First-principles data

HSEsol gives Pb4CdS2Te3 in Cm (at 4 GPa) a calculated energy gap of 0.67 eV.
HSE06 predicts that ThZrTiO6 in Cm (+1.6% [100] uniaxial strain, lateral dimensions fixed) has a calculated energy gap of 4.97 eV.
r²SCAN gives Ta2FeSi2 in P4/mbm a calculated energy gap of 0.00 eV.
LDA predicts that SnSeTe in P1 has a calculated energy gap of 0.16 eV.
In the lab, unstrained La2O3 (P-3m1) shows a band gap of 6.0 eV. PBE0 predicts that lanthanum oxide (La2O3) in Pnma ((100) biaxial strain, ε = +1%) has a calculated energy gap of 4.64 eV.
HSE06 gives RbInMo2O8 in P-3m1 a calculated energy gap of 5.83 eV.
HSE06 predicts that ordered ZnSe0.25Te0.5S0.25 in Cm ([001] axis strained uniaxially by +0.8%) has a calculated energy gap of 1.80 eV.
r²SCAN predicts that Cs2HfI3Cl3 in Fmm2 has a calculated energy gap of 2.67 eV.